Relaxed structures from a DFT study of these cases:
- MoO2Br2 adsorbed on wurtzite CoO(0001) with 5.7 bridging OH per nm² (a model of cobalt's native oxide)
- the reaction MoO2Br2 → MoO2Br* + Br* (with one of the surface's O pulled off it and onto the Mo in the product's settled form) on wurtzite CoO(0001) with 5.7 bridging OH per nm² (a model of cobalt's native oxide)
- the reaction O-H* + MoO2Br2 → O-MoO2Br* + HBr on wurtzite CoO(0001) with 5.7 bridging OH per nm² (a model of cobalt's native oxide)

They can include metastable forms and reference structures, such as a clean host or a free molecule. Learned potentials proposed many of the starting structures, and made any amorphous part.

A slab (Br2Co48H16MoO58), relaxed in r2SCAN+rVV10 with the first 40 atoms held:
125
Lattice="12.7368 0 0 -6.3684 11.0304 0 0 0 27.5" pbc="T T F"
H 1.754 0.906 6.001
H 8.122 0.905 6.001
H 0.161 3.662 6
H 6.529 3.664 6.001
H -1.429 6.42 6.001
H 4.937 6.42 6.001
H -3.023 9.176 6.001
H 3.343 9.178 6.001
O 1.616 0.842 6.953
O 7.983 0.842 6.953
O 4.662 0.851 7.036
O 11.029 0.853 7.035
O 0.023 3.598 6.952
O 3.07 3.609 7.035
O 6.391 3.6 6.953
O 9.437 3.61 7.036
O -1.568 6.356 6.953
O 1.477 6.366 7.036
O 4.799 6.357 6.953
O 7.845 6.368 7.035
O -3.161 9.113 6.953
O -0.115 9.124 7.035
O 3.206 9.114 6.953
O 6.253 9.126 7.036
Co -0.131 1.685 7.573
Co 6.238 1.686 7.574
Co -1.722 4.443 7.574
Co 4.645 4.444 7.574
Co -3.314 7.199 7.574
Co 3.053 7.201 7.574
Co -4.906 9.958 7.574
Co 1.46 9.959 7.574
Co 3.228 1.888 7.74
Co 9.595 1.89 7.74
Co 1.635 4.645 7.739
Co 8.002 4.647 7.74
Co 0.044 7.403 7.741
Co 6.411 7.405 7.74
Co -1.55 10.16 7.74
Co 4.818 10.162 7.739
O 6.349 1.777 9.507
O -0.067 1.875 9.522
O 4.723 4.548 9.517
O -1.69 4.68 9.537
O 3.16 7.294 9.509
O -3.223 7.39 9.545
O -4.826 10.114 9.538
O 1.61 10.067 9.495
O 3.204 1.796 9.7
O 9.562 1.895 9.693
O 1.624 4.527 9.692
O 7.91 4.628 9.671
O 0.014 7.297 9.72
O 6.325 7.437 9.682
O -1.58 10.088 9.694
O 4.784 10.174 9.7
Co 7.956 0.879 10.126
Co 6.312 3.619 10.138
Co -0.098 3.724 10.128
Co 3.194 9.136 10.145
Co 1.517 0.928 10.172
Co 4.759 6.389 10.175
Co -3.247 9.222 10.242
Co 9.502 3.743 10.344
Co 1.638 6.373 10.332
Co -1.675 6.482 10.293
Co 7.912 6.493 10.287
Co 0.046 9.185 10.279
Co 4.811 0.902 10.364
Co 11.138 0.98 10.4
Co 3.217 3.63 10.394
Co 6.358 9.263 10.436
O 8.02 0.695 12.024
O 6.357 3.42 12.035
O 3.247 8.93 12.044
O 1.426 0.974 12.094
O -0.187 3.843 12.055
O 4.852 6.213 12.066
O 7.847 6.456 12.231
O 0.129 9.17 12.242
O -3.183 9.27 12.188
O 4.873 0.872 12.348
O 9.41 3.774 12.323
O 1.717 6.248 12.321
O -1.652 6.606 12.305
O 11.086 1.039 12.393
O 3.259 3.553 12.396
O 6.333 9.322 12.404
Co 0.137 7.297 12.721
Co -0.03 2.028 12.8
Co -1.729 4.729 12.811
Co -3.347 7.455 12.847
Co -1.52 10.033 12.85
Co 1.801 9.996 12.835
Co 3.139 1.653 12.873
Co 6.554 1.705 12.86
Co 9.37 1.877 12.878
Co 1.547 4.388 12.861
Co 4.923 4.473 12.873
Co 7.717 4.614 12.861
Co 3.358 7.193 12.881
Co 4.621 10.134 12.887
Co 6.244 7.384 13.032
Co -4.753 10.246 13.032
O 3.16 10.278 14.24
O 2.594 0.419 14.296
O 7.939 1.982 14.252
O 0.851 3.121 14.267
O 6.323 4.724 14.26
O 4.688 7.487 14.282
O 0.699 7.567 14.623
O -1.352 4.54 14.798
O -1.374 9.497 14.751
H 3.033 11.017 14.846
H 3.199 0.018 14.929
H 1.43 2.642 14.873
H 7.821 2.718 14.863
H -0.483 4.077 14.894
H 6.258 5.445 14.897
Br -4.6 8.099 14.874
H 4.566 8.184 14.936
H -1.386 5.329 15.375
Mo -0.501 8.28 15.68
O -1.554 7.008 16.126
Br 0.532 9.279 17.616

A slab (Co48H16O56), relaxed in r2SCAN+rVV10 with the first 40 atoms held:
120
Lattice="12.7368 0 0 -6.3684 11.0304 0 0 0 27.5" pbc="T T F"
H 1.754 0.906 6.001
H 8.122 0.905 6.001
H 0.161 3.662 6
H 6.529 3.664 6.001
H -1.429 6.42 6.001
H 4.937 6.42 6.001
H -3.023 9.176 6.001
H 3.343 9.178 6.001
O 1.616 0.842 6.953
O 7.983 0.842 6.953
O 4.662 0.851 7.036
O 11.029 0.853 7.035
O 0.023 3.598 6.952
O 3.07 3.609 7.035
O 6.391 3.6 6.953
O 9.437 3.61 7.036
O -1.568 6.356 6.953
O 1.477 6.366 7.036
O 4.799 6.357 6.953
O 7.845 6.368 7.035
O -3.161 9.113 6.953
O -0.115 9.124 7.035
O 3.206 9.114 6.953
O 6.253 9.126 7.036
Co -0.131 1.685 7.573
Co 6.238 1.686 7.574
Co -1.722 4.443 7.574
Co 4.645 4.444 7.574
Co -3.314 7.199 7.574
Co 3.053 7.201 7.574
Co -4.906 9.958 7.574
Co 1.46 9.959 7.574
Co 3.228 1.888 7.74
Co 9.595 1.89 7.74
Co 1.635 4.645 7.739
Co 8.002 4.647 7.74
Co 0.044 7.403 7.741
Co 6.411 7.405 7.74
Co -1.55 10.16 7.74
Co 4.818 10.162 7.739
O 6.315 1.819 9.522
O -0.063 1.871 9.51
O -1.683 4.61 9.505
O 4.722 4.59 9.519
O 3.106 7.324 9.533
O -3.249 7.384 9.529
O -4.833 10.142 9.521
O 1.608 10.131 9.489
O 3.235 1.825 9.712
O 9.59 1.863 9.689
O 1.645 4.608 9.714
O 7.936 4.655 9.694
O 0.028 7.329 9.695
O 6.384 7.389 9.708
O -1.587 10.096 9.693
O 4.816 10.149 9.698
Co 7.942 0.938 10.124
Co 1.535 0.956 10.133
Co -0.06 3.724 10.079
Co 6.322 3.67 10.14
Co 4.738 6.443 10.133
Co -1.66 6.454 10.143
Co 3.185 9.182 10.124
Co -3.258 9.218 10.197
Co 9.511 3.707 10.346
Co 0.053 9.205 10.267
Co 4.812 0.89 10.41
Co 11.162 0.953 10.412
Co 3.217 3.663 10.395
Co 7.969 6.486 10.442
Co 6.387 9.23 10.42
Co 1.59 6.434 10.45
O 7.951 0.873 12.039
O -0.095 3.781 12.002
O 3.219 9.102 12.04
O 1.449 1.039 12.056
O 6.297 3.576 12.061
O -1.639 6.326 12.056
O 4.722 6.359 12.057
O -3.334 9.265 12.132
O 0.197 9.213 12.201
O 9.421 3.647 12.302
O 4.847 0.766 12.415
O 11.149 0.953 12.383
O 3.233 3.563 12.413
O 8.011 6.484 12.416
O 6.39 9.224 12.394
O 1.536 6.389 12.498
Co -1.694 4.553 12.712
Co 1.753 10.143 12.738
Co 6.441 1.807 12.784
Co -0.034 2.008 12.798
Co 4.833 4.594 12.782
Co 3.227 7.337 12.785
Co 3.147 1.638 12.879
Co 1.531 4.459 12.855
Co -0.177 7.404 12.881
Co -3.066 7.462 12.865
Co -1.585 9.841 12.89
Co -4.8 10.286 12.867
Co 9.417 1.798 13.04
Co 7.789 4.561 13.02
Co 6.256 7.317 13.02
Co 4.672 10.065 13.038
O -1.601 8.2 13.919
O 7.769 2.647 14.116
O 6.187 5.423 14.093
O 4.606 8.153 14.1
O 3.057 10.939 14.107
O 2.503 0.362 14.269
O 0.83 3.155 14.284
O -1.275 4.601 14.749
H -0.413 4.085 14.805
H 1.403 2.678 14.893
H -3.264 10.973 14.893
H 6.111 5.372 15.048
H 7.667 2.589 15.069
H -1.116 5.5 15.064
H 4.53 8.1 15.055
H 2.916 10.859 15.053

A slab (BrCo48H15MoO58), relaxed in r2SCAN+rVV10 with the first 40 atoms held:
123
Lattice="12.7368 0 0 -6.3684 11.0304 0 0 0 27.5" pbc="T T F"
H 1.754 0.906 6.001
H 8.122 0.905 6.001
H 0.161 3.662 6
H 6.529 3.664 6.001
H -1.429 6.42 6.001
H 4.937 6.42 6.001
H -3.023 9.176 6.001
H 3.343 9.178 6.001
O 1.616 0.842 6.953
O 7.983 0.842 6.953
O 4.662 0.851 7.036
O 11.029 0.853 7.035
O 0.023 3.598 6.952
O 3.07 3.609 7.035
O 6.391 3.6 6.953
O 9.437 3.61 7.036
O -1.568 6.356 6.953
O 1.477 6.366 7.036
O 4.799 6.357 6.953
O 7.845 6.368 7.035
O -3.161 9.113 6.953
O -0.115 9.124 7.035
O 3.206 9.114 6.953
O 6.253 9.126 7.036
Co -0.131 1.685 7.573
Co 6.238 1.686 7.574
Co -1.722 4.443 7.574
Co 4.645 4.444 7.574
Co -3.314 7.199 7.574
Co 3.053 7.201 7.574
Co -4.906 9.958 7.574
Co 1.46 9.959 7.574
Co 3.228 1.888 7.74
Co 9.595 1.89 7.74
Co 1.635 4.645 7.739
Co 8.002 4.647 7.74
Co 0.044 7.403 7.741
Co 6.411 7.405 7.74
Co -1.55 10.16 7.74
Co 4.818 10.162 7.739
O 6.353 1.82 9.514
O -0.073 1.873 9.505
O -1.691 4.631 9.514
O 4.689 4.597 9.513
O 3.103 7.344 9.519
O -4.799 10.104 9.538
O 1.564 10.127 9.514
O -3.221 7.357 9.558
O 3.204 1.824 9.695
O 9.575 1.85 9.676
O 1.614 4.572 9.697
O 7.883 4.651 9.657
O 0 7.313 9.731
O 6.35 7.408 9.689
O -1.589 10.088 9.711
O 4.809 10.128 9.695
Co 1.512 0.937 10.124
Co -0.093 3.711 10.126
Co 6.288 3.673 10.132
Co 4.722 6.444 10.126
Co 3.163 9.198 10.13
Co 7.955 0.934 10.205
Co 4.812 0.924 10.331
Co 9.469 3.707 10.302
Co -1.665 6.413 10.27
Co -3.241 9.183 10.252
Co 0.04 9.189 10.31
Co 11.145 0.945 10.398
Co 3.192 3.66 10.387
Co 1.608 6.398 10.384
Co 7.923 6.472 10.361
Co 6.388 9.234 10.43
O 1.41 0.993 12.036
O 6.216 3.6 12.038
O -0.15 3.823 12.038
O 4.72 6.379 12.041
O 3.153 9.11 12.048
O 7.999 0.907 12.123
O 9.286 3.751 12.183
O -3.185 9.175 12.233
O 4.835 0.91 12.321
O 11.128 0.894 12.335
O -1.628 6.378 12.263
O 7.857 6.457 12.319
O 0.11 9.155 12.305
O 3.207 3.579 12.388
O 1.66 6.284 12.408
O 6.42 9.228 12.405
Co 3.088 1.682 12.845
Co 6.46 1.868 12.782
Co -0.1 1.977 12.82
Co -1.775 4.492 12.836
Co 4.783 4.619 12.787
Co -3.25 7.311 12.781
Co 0.039 7.257 12.771
Co 3.247 7.353 12.789
Co -1.536 10.079 12.795
Co 1.729 10.163 12.796
Co 1.49 4.38 12.925
Co -4.742 10.261 12.857
Co 7.723 4.568 13.01
Co 6.204 7.339 13.041
Co 4.661 10.08 13.029
Co 9.481 1.885 13.236
O 7.697 2.743 14.113
O 6.117 5.454 14.097
O 4.586 8.189 14.101
O 2.551 0.362 14.226
O 0.915 2.991 14.231
O 10.726 3.151 14.248
O 3.069 10.909 14.162
H 1.525 2.488 14.783
H -1.239 2.96 14.795
O -0.134 7.294 14.788
O -2.946 7.397 14.756
O -1.466 9.767 14.788
H -3.147 11.005 14.8
H 7.64 2.725 15.071
H 6.066 5.375 15.052
H 4.506 8.141 15.056
H 2.977 10.764 15.106
Mo -1.518 8.136 15.431
Br -1.547 8.131 17.847

A slab (Br2Co48H16MoO58), relaxed in r2SCAN+rVV10 with the first 40 atoms held:
125
Lattice="12.7368 0 0 -6.3684 11.0304 0 0 0 27.5" pbc="T T F"
H 1.754 0.906 6.001
H 8.122 0.905 6.001
H 0.161 3.662 6
H 6.529 3.664 6.001
H -1.429 6.42 6.001
H 4.937 6.42 6.001
H -3.023 9.176 6.001
H 3.343 9.178 6.001
O 1.616 0.842 6.953
O 7.983 0.842 6.953
O 4.662 0.851 7.036
O 11.029 0.853 7.035
O 0.023 3.598 6.952
O 3.07 3.609 7.035
O 6.391 3.6 6.953
O 9.437 3.61 7.036
O -1.568 6.356 6.953
O 1.477 6.366 7.036
O 4.799 6.357 6.953
O 7.845 6.368 7.035
O -3.161 9.113 6.953
O -0.115 9.124 7.035
O 3.206 9.114 6.953
O 6.253 9.126 7.036
Co -0.131 1.685 7.573
Co 6.238 1.686 7.574
Co -1.722 4.443 7.574
Co 4.645 4.444 7.574
Co -3.314 7.199 7.574
Co 3.053 7.201 7.574
Co -4.906 9.958 7.574
Co 1.46 9.959 7.574
Co 3.228 1.888 7.74
Co 9.595 1.89 7.74
Co 1.635 4.645 7.739
Co 8.002 4.647 7.74
Co 0.044 7.403 7.741
Co 6.411 7.405 7.74
Co -1.55 10.16 7.74
Co 4.818 10.162 7.739
O -0.046 1.828 9.516
O 6.323 1.853 9.522
O -1.658 4.595 9.515
O 4.733 4.562 9.524
O 3.147 7.313 9.53
O -3.243 7.361 9.518
O -4.814 10.128 9.51
O 1.546 10.089 9.517
O 3.22 1.836 9.684
O 9.576 1.848 9.695
O 1.581 4.627 9.684
O 7.988 4.628 9.717
O 0.018 7.363 9.706
O 6.344 7.38 9.706
O -1.552 10.133 9.698
O 4.771 10.138 9.69
Co 7.921 0.913 10.11
Co -0.053 3.678 10.131
Co -1.638 6.439 10.141
Co -3.211 9.215 10.127
Co 3.146 9.166 10.138
Co 1.564 0.941 10.159
Co 6.336 3.682 10.178
Co 4.727 6.386 10.186
Co 6.373 9.247 10.346
Co 4.793 0.939 10.408
Co 11.161 0.94 10.4
Co 3.153 3.678 10.351
Co 9.567 3.678 10.393
Co 1.595 6.446 10.423
Co 7.948 6.483 10.368
Co 0.012 9.201 10.409
O 7.903 0.83 12.024
O -0.093 3.607 12.043
O -3.225 9.167 12.046
O 1.588 0.922 12.075
O 6.396 3.668 12.128
O 4.798 6.238 12.137
O -1.694 6.357 12.061
O 3.165 9.069 12.059
O 3.074 3.665 12.283
O 6.381 9.305 12.323
O 4.796 0.923 12.37
O 11.149 0.908 12.373
O 9.547 3.582 12.383
O 1.59 6.427 12.401
O 7.885 6.536 12.377
O -0.005 9.165 12.385
Co 1.648 10.075 12.736
Co 0.044 1.849 12.782
Co 6.426 1.823 12.811
Co 4.757 4.435 12.814
Co -1.573 4.582 12.788
Co 7.936 4.618 12.831
Co 3.269 7.288 12.762
Co -3.151 7.404 12.769
Co 6.211 7.426 12.805
Co -4.695 10.184 12.77
Co 9.42 1.696 13.019
Co 1.423 4.522 13.037
Co -0.157 7.275 13.042
Co -1.709 10.066 13.042
Co 4.651 10.052 13.03
Co 3.085 1.81 13.145
O 1.364 2.667 14.107
O -0.222 5.404 14.097
O 4.697 8.109 14.051
O -1.791 8.169 14.1
O -3.327 10.933 14.122
O 3.012 10.866 14.064
O 7.704 2.217 14.287
O 7.938 4.733 14.785
H -0.348 5.332 15.046
H 4.682 7.992 15.004
H 2.887 10.919 15.016
H 1.289 2.677 15.064
Br 4.781 3.392 15.054
H -1.894 8.114 15.053
H -3.4 10.889 15.078
H 7.631 5.511 15.262
Mo 7.81 2.993 15.913
Br 10.223 2.696 16.279
O 7.091 1.844 16.918
O 7.343 4.441 17.136
H 6.91 4.11 17.93
